Calculated properties

crystal; case; method; max. N restoring force [eV/Å]; outward normal displacement of N at peak force [Å]; angle between the flight direction and the surface normal as the N comes clear [°]; E∥ of N as it clears the surface [eV]; Ek(slab) when the N gets clear of the surface [eV]; maximum slab-atom displacement d_max as the N clears the surface [Å]
initially bare TiN(100), then modified (added O: 8.4 per nm²); recoil ejection of N from the surface, kick along the outward normal to the N atom, which has 3 N-Ti bonds to the surface and lies 2.26 Å below the highest atom, 0.71 nm² cell at 0 K, one trajectory after a recoil of 10.14 eV; r²SCAN molecular dynamics; 5.53; 1.24; 24; 0.10; 1.65; 0.44